{"compound": "cesium rubidium magnesium chloride (CsRb₂Mg₂Cl₇)", "space_group": "I4/mmm", "method": "HSE06", "theoretical smallest valence-to-conduction band separation at the same k-point [eV]": 6.32, "theoretical E_gap with SO coupling [eV]": 6.07}
{"compound": "Tl₂OsO₂F₄", "space_group": "C2/m", "method": "r2SCAN", "E_form [eV per atom]": -1.7}
{"compound": "barium iron hafnium oxide (Ba₂FeHfO₆)", "space_group": "Fm3̄m", "method": "r²SCAN+U", "closest Fe–O contact distance [Å]": 1.99, "closest Hf–O contact distance [Å]": 2.08, "closest Ba–O contact distance [Å]": 2.88}
{"compound": "GdZnPO", "space_group": "R3̄m", "method": "r2SCAN", "EFG tensor eigenvalue V_zz for Gd [×10²¹ V/m²]": 0.47, "quadrupole asymmetry parameter for gadolinium": 0.02, "Gd quadrupolar coupling constant C_Q (absolute value) [MHz]": 14.5, "highest Gd NQR frequency [MHz]": 7.27, "EFG tensor eigenvalue V_zz for Zn [×10²¹ V/m²]": 3.25, "quadrupole asymmetry parameter for zinc": 0.00}
{"compound": "La2Pd3AgAl4", "space_group": "P-4m2", "method": "r2SCAN", "electronic DOS at the Fermi energy [per eV per atom]": 0.70}
{"compound": "Ca-Cu-Ga compound Ca₂CuGa₃", "space_group": "Cm", "method": "r2SCAN", "elastic shear modulus [GPa]": 38.3, "Young modulus [GPa]": 94.6, "Poisson's ratio (μ)": 0.24, "crystallographic density D_x [g/cm^3]": 4.83, "K [GPa]": 59.1, "elastic anisotropy (universal index)": 0.34}
{"compound": "potassium niobium sulfide (KNbS₂)", "space_group": "P6₃/mmc", "method": "r²SCAN + SOC", "valence-band spin splitting [meV]": 0.00, "valence-band spin-splitting constant [eV Å]": 0.00, "conduction-band spin splitting [meV]": 0.00, "conduction-band spin-splitting constant α [eV Å]": 0.00}
{"compound": "Hg₃AsSe₄Br", "space_group": "P6₃mc", "method": "r²SCAN+rVV10", "E_form [eV per atom]": -0.3}